First-principles data

compound, system, theory, remark, isotropic ¹¹⁵In hyperfine coupling [MHz], principal ¹¹⁵In hyperfine value (smallest in size) [MHz], principal ¹¹⁵In hyperfine value (middle in size) [MHz], principal ¹¹⁵In hyperfine value (largest in size) [MHz]
amorphous InGaZnO4 quenched at 3 K/ps, "In atom (neighbours O at 2.09, 2.19, 2.20 and 2.34 Å; H at 2.02 Å; nearest metal Ga at 3.07 Å; 2.02 Å from the defect) with the most spin in its sphere at an O vacancy with one H 4.1 Å away (charge 0; as H on metal; the missing O was bonded to 1 In, 1 Ga and 1 Zn; the metals nearest to the vacant site are In at 2.2 Å, Zn at 2.3 Å, In at 2.5 Å, Zn at 2.5 Å and Zn at 3.2 Å)", HSE06 on r2SCAN geometries, not checked against measurements; a learned potential made the glass; the structure isn't a minimum in HSE06; it may ionize in a larger cell; this method's Ga and In couplings were 30 to 70% too small in two measured radicals; the isotropic part lacks core polarization; this form is never the stable one in HSE06, 2492, 2434, 2437, 2606